Calculated properties

* Mo8Cr (I4/mmm), -2% biaxial strain in the (001) plane: HSE06 density of states within about 0.2 eV of the Fermi energy 0.436 states/eV per atom
* intermetallic MnFe6 (#12): HSE06 (remark: not the ground state; doubtful: it relaxed to a cell whose proportions differ from the given one's by over 8%) density of states within about 0.2 eV of the Fermi energy 0.390 states/eV per atom, spin polarisation of the electronic states near the Fermi level -45.84 %, largest local spin magnetic moment μ_spin 3.972 μ_B
* HfInSe2 (hafnium indium selenide) (#166): r2SCAN density of states within about 0.2 eV of the Fermi energy 0.424 states/eV per atom, Fermi-surface average of vF 6.088 10⁵ m/s
* NbSn2Se6 (C2/m): HSE06+D3(BJ) density of states within about 0.2 eV of the Fermi energy 0.118 states/eV per atom
* intermetallic ZnPd2Ag (#225), keeping the MgPd2Ag lattice: LDA (VWN) density of states within about 0.2 eV of the Fermi energy 0.222 states/eV per atom, Fermi-surface average of vF 8.425 10⁵ m/s
* intermetallic PtCo2PdNi4 (#47): r2SCAN density of states within about 0.2 eV of the Fermi energy 1.050 states/eV per atom, spin polarisation of the electronic states near the Fermi level -73.94 %, largest local spin magnetic moment μ_spin 2.063 μ_B
* CrCu3 (Pmmn): LDA density of states within about 0.2 eV of the Fermi energy 0.644 states/eV per atom, largest local spin magnetic moment μ_spin 2.960 μ_B
* Ba1 Ge4 Ni2 Sr1 Zn2 (#21), pressure: 8 GPa: SCAN+rVV10 density of states within about 0.2 eV of the Fermi energy 0.444 states/eV per atom
* RbEuSe2 (rubidium europium selenide) (#166): PBEsol density of states within about 0.2 eV of the Fermi energy 1.081 states/eV per atom, Fermi-surface average of vF 1.371 10⁵ m/s, spin polarisation of the electronic states near the Fermi level 98.77 %, largest local spin magnetic moment μ_spin 6.266 μ_B
* intermetallic La3Mg4Y (#123): HSEsol density of states within about 0.2 eV of the Fermi energy 0.874 states/eV per atom
* rock-salt InP (#225), [110] axis strained uniaxially by +1.6%: HSE03 density of states within about 0.2 eV of the Fermi energy 0.459 states/eV per atom, Fermi-surface average of vF 7.756 10⁵ m/s
* intermetallic Hf2Zr2Al3 (#191), +1% isotropic strain within the (0001) plane: N12-SX density of states within about 0.2 eV of the Fermi energy 0.286 states/eV per atom